Q: What does vdW-DF-cx give for tetragonal Ir2NpSi2 in P4/nmm (uniaxially strained by +0.75% along [001]) (remark: not the ground state)?
A: The density of states within about 0.2 eV of the Fermi level is 1.739 states/eV per atom, the spin polarisation near the Fermi level is 72.20 % and the largest spin moment on one atom is 3.375 μB.

Q: What does GGA-PBEsol give for a sheet of NbO2?
A: The density of states within about 0.2 eV of the Fermi level is 0.905 states/eV per atom.

Q: What does GGA-PBEsol give for orthorhombic Al3CuIr4 in Pmmm?
A: The density of states within about 0.2 eV of the Fermi level is 0.381 states/eV per atom, the shear modulus (Hill average) is 116.3 GPa, the Young's modulus (Hill average) is 302.3 GPa, the Poisson's ratio (Hill average) is 0.299, the longitudinal speed of sound in a polycrystal is 5.315 km/s and the transverse speed of sound in a polycrystal is 2.843 km/s.

Task: estimate the r²SCAN result for HfCr3C2N2 in R-3m (remark: not the ground state).
Answer: density of states within about 0.2 eV of the Fermi level 0.537 states/eV per atom, spin polarisation near the Fermi level 83.13 % and largest spin moment on one atom 2.583 μB

Q: What does r²SCAN give for trigonal SnZn2Co3 in P-3m1?
A: The density of states within about 0.2 eV of the Fermi level is 0.403 states/eV per atom.

Q: What does r²SCAN give for HfSc2PdCu2Zn3 in Amm2 (-0.75% biaxial strain in the (001) plane)?
A: The density of states within about 0.2 eV of the Fermi level is 0.683 states/eV per atom, the energy relative to the unstrained cell is 0.650 meV/atom and the mean in-plane stress, positive in tension is -1.018 GPa.

Task: estimate the GGA-PBEsol result for MnFe3Co2Ni2 in Amm2 (at 15 GPa).
Answer: density of states within about 0.2 eV of the Fermi level 1.147 states/eV per atom, spin polarisation near the Fermi level 20.22 % and largest spin moment on one atom 2.097 μB

Q: What does r²SCAN give for tetragonal Co4RhHf5 in P4/mmm?
A: The density of states within about 0.2 eV of the Fermi level is 0.981 states/eV per atom.

Task: estimate the DFT-LDA result for tetragonal GaAu4Ba2Ge3 in P-4m2.
Answer: density of states within about 0.2 eV of the Fermi level 0.475 states/eV per atom

Q: What does GGA-PBEsol give for tetragonal NiV in P4/mmm (uniaxially strained by +0.5% along [001])?
A: The density of states within about 0.2 eV of the Fermi level is 0.910 states/eV per atom, the mean Fermi velocity is 3.693 10⁵ m/s, the energy relative to the unstrained cell is 0.184 meV/atom and the uniaxial stress, positive in tension is 1.377 GPa.

Q: What does r²SCAN give for cubic AlFe3 in Fm-3m?
A: The density of states within about 0.2 eV of the Fermi level is 0.951 states/eV per atom, the mean Fermi velocity is 3.015 10⁵ m/s, the spin polarisation near the Fermi level is -64.96 % and the largest spin moment on one atom is 2.605 μB.
As measured, AlFe3 (Fm-3m) has an ordered moment of 1.46 μB (for Fe, Fe II site, average).

Task: estimate the HSE result for tetragonal AlPdMg2 in P4/mmm (uniaxially strained by -3.6% along [100]).
Answer: density of states within about 0.2 eV of the Fermi level 0.266 states/eV per atom and mean Fermi velocity 11.40 10⁵ m/s